DFT results

harmonic transition-state theory on RPBE//rev-vdW-DF2 run on reaction Ru(EtCp)(dmpd)* → Ru(cyclo[C(CH2CH3)CCHCHCH])(dmpd)* + H* on Ru(10-15) precovered with 5.9 CO per nm², 1.69 nm² cell, dmpd: 2,4-dimethylpentadienyl (remark: the barrier may be too high, as the path starts above the reactants' lowest state; any barrier to entering the layer is left out; may be too fast, as any rise to the separated fragments isn't counted) finished: common logarithm of the reaction probability per surface collision from the gas phase at 300 °C, layer blocking not included = -25.9
harmonic transition-state theory on r²SCAN+rVV10//rev-vdW-DF2 run on dissociation of adsorbed SiH4 into SiH3* and H* on the Ni/Si-terminated (111) surface of NiSi at a Cp precoverage of 1.9 nm⁻², supercell area of 1.54 nm² (remark: the same calculation in rev-vdW-DF2 missed its lab check on clean surfaces' barriers; the surface itself rearranges; any barrier to entering the layer is left out) finished: common logarithm of the reaction probability per surface collision from the gas phase at 300 °C, layer blocking not included = 0.0
harmonic transition-state theory on RPBE//rev-vdW-DF2 run on the reaction MoF5* → MoF4* + F* on Mo(110) precovered with 10.7 O per nm², 1.12 nm² cell (remark: the layer has a lower arrangement that the search missed; the barrier may be too high, as the path starts above the reactants' lowest state; the layer rearranges into a higher form than its reference, and a lower one may exist; may be too fast, as any rise to the separated fragments isn't counted) finished: common logarithm of the reaction probability per surface collision from the gas phase at 300 °C, layer blocking not included = -14.8
harmonic transition-state theory on optB88-vdW//rev-vdW-DF2 run on the reaction Rh(EtCp)(chd)* → Rh(cyclo[CH2CHCHCHCHCH])(EtCp)* + H* on Rh(211) precovered with 1.1 (EtCp) per nm², 1.78 nm² cell, chd: 1,3-cyclohexadiene (remark: the same calculation in rev-vdW-DF2 missed its lab check on clean surfaces' barriers; may be too fast, as any rise to the separated fragments isn't counted) finished: common logarithm of the reaction probability per surface collision from the gas phase at 300 °C, layer blocking not included = 0.0
harmonic transition-state theory on optB88-vdW//rev-vdW-DF2 run on the reaction Ni(CH2CHCH2)2* → Ni(CH2CHCH2)(CH2CHCH)* + H* on Si-terminated NiSi2(111) precovered with 5.2 CH2CHCH2 per nm², 1.15 nm² cell (remark: the same calculation in rev-vdW-DF2 missed its lab check on clean surfaces' barriers; the layer has a lower arrangement that the search missed; the layer rearranges into a higher form than its reference, and a lower one may exist; the search may have missed a lower arrangement of the layer; any barrier to entering the layer is left out; may be too fast, as any rise to the separated fragments isn't counted) finished: common logarithm of the reaction probability per surface collision from the gas phase at 300 °C, layer blocking not included = -15.2
harmonic transition-state theory on RPBE//rev-vdW-DF2 run on the reaction Rh(CH2CHCH2)(CO)2* → Rh(CO)2* + CH2CHCH2* on Al/Rh-terminated RhAl(110) precovered with 4.0 C2H5 per nm², 1.01 nm² cell (remark: DFT didn't follow the whole path; may be too fast, as any rise to the separated fragments isn't counted) finished: common logarithm of the reaction probability per surface collision from the gas phase at 300 °C, layer blocking not included = -21.8
harmonic transition-state theory on r²SCAN+rVV10//rev-vdW-DF2 run on H2* → 2 H* on cobalt/silicon-terminated CoSi(100) precovered with 8.5 chlorine atoms per square nanometre, supercell area of 1.17 nm² (remark: the same calculation in rev-vdW-DF2 missed its lab check on clean surfaces' barriers; the surface itself rearranges; any barrier to entering the layer is left out; the slab's lower magnetic state isn't used) finished: common logarithm of the reaction probability per surface collision from the gas phase at 300 °C, layer blocking not included = -1.2
harmonic transition-state theory on rev-vdW-DF2 run on reaction Ti(N(CH3)2)2Cl2* → Ti(N(CH3)2)2Cl* + Cl* on Si-terminated C54-TiSi2(111) precovered with 7.3 CH3 per nm², supercell area of 1.36 nm² (remark: this method missed its lab check on clean surfaces' barriers; the layer has a lower arrangement that the search missed; the surface itself rearranges; counts from the reactant's rearranged layer; the top may be too high, as its layer is in a higher form than the reactant's; may include a further rebuilding of the surface; may be too fast, as any rise to the separated fragments isn't counted) finished: common logarithm of the reaction probability per surface collision from the gas phase at 300 °C, layer blocking not included = -17.3
harmonic transition-state theory on optB88-vdW//rev-vdW-DF2 run on NbF5(a) → NbF4(a) + F(a) on Si-terminated NbSi2(10-12) predosed to a coverage of 5.2 I atoms/nm², supercell area of 1.53 nm² (remark: the same calculation in rev-vdW-DF2 missed its lab check on clean surfaces' barriers; any barrier to entering the layer is left out; the saddle is mainly another motion than the bond's breaking; may be too fast, as any rise to the separated fragments isn't counted) finished: common logarithm of the reaction probability per surface collision from the gas phase at 300 °C, layer blocking not included = -1.6
harmonic transition-state theory on RPBE//rev-vdW-DF2 run on elementary step SiCl4(ads) → SiCl3(ads) + Cl(ads) on SiCl-precovered (3.8 nm⁻²) δ-Ni2Si(100) with Ni termination, indexed in the b < a < c setting, supercell area of 1.05 nm² (remark: any barrier to entering the layer is left out; the saddle is mainly another motion than the bond's breaking) finished: common logarithm of the reaction probability per surface collision from the gas phase at 300 °C, layer blocking not included = -13.5
harmonic transition-state theory on RPBE//rev-vdW-DF2 run on reaction SiH3Cl* → SiH2Cl* + H* on Si-terminated MnP-type RhSi(011) (axes b < a < c) precovered with 10.1 F per nm², supercell area of 1.58 nm² (remark: the layer has a lower arrangement that the search missed; the saddle has no imaginary mode on a rigid slab; the surface itself rearranges; counts from the reactant's rearranged layer; may include a further rebuilding of the surface; any barrier to entering the layer is left out; the saddle is mainly another motion than the bond's breaking) finished: common logarithm of the reaction probability per surface collision from the gas phase at 300 °C, layer blocking not included = -9.5
harmonic transition-state theory on rev-vdW-DF2 run on reaction Ir(CH2CHCHCH2)(Cp)* → Ir(CH2CHCCH2)(Cp)* + H* on Ir(211) precovered with 7.7 NH per nm², supercell area of 1.82 nm² (remark: this method missed its lab check on clean surfaces' barriers; the barrier may be too high, as the path starts above the reactants' lowest state; any barrier to entering the layer is left out; may be too fast, as any rise to the separated fragments isn't counted) finished: common logarithm of the reaction probability per surface collision from the gas phase at 300 °C, layer blocking not included = 0.0
harmonic transition-state theory on rev-vdW-DF2 run on surface reaction Co(CO)4(a) → Co(CO)3(a) + CO(a) on Si-terminated CoSi2(111) with Co preadsorbed at 5.4 atoms nm⁻², supercell area of 1.12 nm² (remark: this method missed its lab check on clean surfaces' barriers; the program warned about an electronic state; no saddle, as the path falls straight to the products; may be too fast, as any rise to the separated fragments isn't counted) finished: reactive sticking coefficient at 300 °C (log10) = 0.0
harmonic transition-state theory on r²SCAN+rVV10//rev-vdW-DF2 run on reaction Ni(dmap)2* → Ni(dmap)* + dmap* on Al/Ni-terminated NiAl(110) precovered with 1.2 dmap per nm², 1.64 nm² cell, dmap: 1-dimethylamino-2-propoxide (remark: the same calculation in rev-vdW-DF2 missed its lab check on clean surfaces' barriers; the layer has a lower arrangement that the search missed; the search may have missed a lower arrangement of the layer; any barrier to entering the layer is left out; may be too fast, as any rise to the separated fragments isn't counted; DFT didn't follow the whole path) finished: common logarithm of the reaction probability per surface collision from the gas phase at 300 °C, layer blocking not included = 0.0
harmonic transition-state theory on RPBE//rev-vdW-DF2 run on Cl transfer to the surface (SiH2Cl2* → SiH2Cl* + Cl*) on the Si-terminated (112) slab of tetragonal WSi2 with a preadsorbed W layer of 18.5 atoms nm⁻², supercell area of 1.24 nm² (remark: the layer is metastable; only an estimate, as no saddle converged; further bonds break past the saddle) finished: reactive sticking coefficient at 300 °C (log10) = 0.0
harmonic transition-state theory on RPBE//rev-vdW-DF2 run on Br transfer to the surface (MoO2Br2* → MoO2Br* + Br*) on the Si-terminated (112) slab of tetragonal MoSi2 with a preadsorbed H layer of 7.3 atoms nm⁻², supercell area of 1.24 nm² (remark: the saddle has no imaginary mode on a rigid slab; the surface itself rearranges; the layer rearranges into a higher form than its reference, and a lower one may exist; may be too fast, as any rise to the separated fragments isn't counted) finished: common logarithm of the reaction probability per surface collision from the gas phase at 300 °C, layer blocking not included = -6.7
harmonic transition-state theory on RPBE//rev-vdW-DF2 run on the reaction Si2Cl6* → SiCl2SiCl3* + Cl* on Si-terminated IrSi(011) (axes b < a < c) precovered with 7.6 Si per nm², 1.57 nm² cell (remark: may be too fast, as any rise to the separated fragments isn't counted) finished: reactive sticking coefficient at 300 °C (log10) = -15.0
harmonic transition-state theory on RPBE//rev-vdW-DF2 run on reaction Cu(dmap)2* → Cu(dmap)* + dmap* on Al-terminated θ-CuAl2(001) precovered with 5.5 C2H5 per nm², 1.83 nm² cell, dmap: 1-dimethylamino-2-propoxide (remark: the surface itself rearranges; the layer rearranges into a higher form than its reference, and a lower one may exist; any barrier to entering the layer is left out; may be too fast, as any rise to the separated fragments isn't counted) finished: common logarithm of the reaction probability per surface collision from the gas phase at 300 °C, layer blocking not included = -41.1
harmonic transition-state theory on RPBE//rev-vdW-DF2 run on SiH2Cl2* → SiH2Cl* + Cl* step on PtSi(011) with Si termination, axes b < a < c, and 17.7 Pt per nm² preadsorbed, supercell area of 1.58 nm² (remark: the path may rise further; only an estimate, as no saddle converged; further bonds break past the saddle) finished: reactive sticking coefficient at 300 °C (log10) = -7.1
harmonic transition-state theory on r²SCAN+rVV10//rev-vdW-DF2 run on Si2Cl6* → SiCl2SiCl3* + Cl* over Si-terminated Mo3Si(110) in the presence of 3.0 PF3 per nm², supercell area of 1.35 nm² (remark: the same calculation in rev-vdW-DF2 missed its lab check on clean surfaces' barriers; the layer rearranges into a higher form than its reference, and a lower one may exist; any barrier to entering the layer is left out; may be too fast, as any rise to the separated fragments isn't counted) finished: common logarithm of the reaction probability per surface collision from the gas phase at 300 °C, layer blocking not included = -4.1
harmonic transition-state theory on optB88-vdW//rev-vdW-DF2 run on Co(CH2CHCH2)(CO)3* → Co(CO)3* + CH2CHCH2* on Co(0001) (remark: the same calculation in rev-vdW-DF2 missed its lab check on barriers; it probably has a faster way to split) finished: reactive sticking coefficient at 300 °C (log10) = 0.0
harmonic transition-state theory on r²SCAN+rVV10//rev-vdW-DF2 run on the reaction Al(CH3)3* → Al(CH3)2* + CH3* on Al-terminated Al3Ta(110) precovered with 8.6 CH3O per nm², 1.4 nm² cell (remark: the same calculation in rev-vdW-DF2 missed its lab check on clean surfaces' barriers; the layer has a lower arrangement that the search missed; the saddle has no imaginary mode on a rigid slab; the surface itself rearranges; the layer rearranges into a higher form than its reference, and a lower one may exist; getting through the layer probably has a higher barrier) finished: common logarithm of the reaction probability per surface collision from the gas phase at 300 °C, layer blocking not included = -23.9
harmonic transition-state theory on rev-vdW-DF2 run on IrCl(CO)3* → Ir(CO)3* + Cl* on Ir-precovered Al/Ir-terminated IrAl(110) (15.6 Ir/nm²), supercell area of 1.02 nm² (remark: this method missed its lab check on clean surfaces' barriers; may be too fast, as any rise to the separated fragments isn't counted) finished: reactive sticking coefficient at 300 °C (log10) = 0.0